First-principles data

## Cu2CrSiSe4 [Fmm2]
PBEsol+DMFT results
theoretical bandgap: 0.0 eV

## CdI2, sheet
HSE03 results
electron affinity χ: 3.6 eV

## La3RhIn3Si2 [No. 157], Al at the In position (Al_In), 1 in 9
r2SCAN results
a-axis length: 7.438 Å
length of lattice vector c: 4.495 Å
average of the 12 shortest interatomic distances from the doping site: 3.160 Å
change in cell volume per atom: -0.944 %

## MgSc2MoO6 [No. 146], neutral Sc self-interstitial (Sc_i), 40-atom cell
LDA results
total spin magnetic moment of the cell: 9 Bohr magnetons
max. atomic spin moment m_s: 1.176 Bohr magnetons

## YSc2Zn [No. 99], neutral vacancy on the Sc sublattice (V_Sc) (4-fold site), 32-atom cell, from the pure elements
HSE06 results
remark: doubtful: it includes the strain energy of another functional's geometry
formation energy: 1.8 eV

## Zr6Zn5In [No. 71]
PBEsol results
Debye temperature (elastic): 290.9 K

## Ti5NiGa4 [No. 123]
LDA results
remark: doubtful: it includes the strain energy of another functional's geometry
E_form: -0.5 eV per atom

## AuZnGe [No. 216]
HISS results
density of states N(E) averaged over approximately E_F ± 0.4 eV: 0.232 states/eV per atom

## magnesium acetylide [No. 136], Mo at the Mg position (Mo_Mg), 1 in 16
PBEsol+DMFT results
max. long-lived d moment (PM state): 1.715 Bohr magnetons
largest instantaneous d-electron local moment: 2.201 Bohr magnetons

## Sc2BiSbO8 (010) [No. 65], 10.4 Å film
r2SCAN results
average nearest-neighbour interatomic distance: 2.024 Å
slab thickness between the outermost nuclei: 9.597 Å
minimum distance between any two atoms: 1.944 Å

## V8Mo3 [C2/m], (100) surface, 10.7 Å film
r2SCAN results
density of states N(E) averaged over approximately E_F ± 0.2 eV: 1.176 states/eV per atom

## AgTeF6 (001) [No. 225], 8.6 Å film
r²SCAN+SOC results
remark: doubtful: it includes the strain energy of another functional's geometry
γ_surf: 0.2 J/m2

## Y2Sb (100) [No. 129], 11.0 Å film
r²SCAN+SOC results
electron work function: 3.3 eV

## rock-salt scandium monosulfide, Gd at the Sc position (Gd_Sc), 1 in 16
PBEsol results
a-axis length: 5.174 Å
average of the 6 shortest interatomic distances from the doping site: 2.663 Å
change in cell volume per atom: 1.552 %

## Y2RhSn (100) [No. 11], 11.6 Å film
PBEsol results
electron work function: 3.8 eV

## Sc2HfB6 [P6/mmm], (10-10) surface, 14.1 Å film
MACE-MPA-0 (machine-learned potential) results
γ_surf: 2.7 J/m2

## RaCdSbF [No. 129], neutral vacancy on the Cd sublattice (V_Cd), 32-atom cell
r2SCAN results
average displacement of first-nearest-neighbor atoms away from the defect site: -0.091 Å
largest displacement magnitude among host-lattice atoms: 0.161 Å

## Y2GaSnGe [No. 8]
PBEsol results
speed of sound (shear waves, polycrystal): 2.397 km s⁻¹
Debye temperature (elastic): 280.7 K

## Sc3Ru2Ni [P4/mmm], (110) surface, 4.5 Å film
r2SCAN results
density of states N(E) averaged over approximately E_F ± 0.2 eV: 0.708 states/eV per atom

## MoFePtNi (100) [No. 119], 5.4 Å film
BEEF-vdW results
remark: doubtful: it includes the strain energy of another functional's geometry
γ_surf: 2.5 J/m2

## zirconium trisulfide, 2D form
r2SCAN results
theoretical bandgap: 1.5 eV

## Fe5Co3B8 [Cm]
PET-OMat-S (machine-learned potential) results
shear modulus (VRH average): 138.5 GPa
Hill-averaged Young's modulus: 354.8 GPa
frequency of the highest optical mode at Γ in the computed cell: 734.2 1/cm
mixing enthalpy with respect to Pnma FeB and Pnma CoB: 15.21 meV per atom
Voigt-Reuss-Hill Poisson ratio ν_VRH: 0.281
longitudinal wave speed c_L in a polycrystal: 7.971 km s⁻¹

## sulfur [No. 154]
vdW-DF3-opt1 results
bulk modulus B_0: 19 GPa
experimental value: S (amorphous, glassy): bulk modulus = 7.9 GPa (273 K)

## Hf3GeO8 [No. 121], Ga at the Ge position (Ga_Ge), 1 in 4
HSE06 results
substitutional energy: 2.7 eV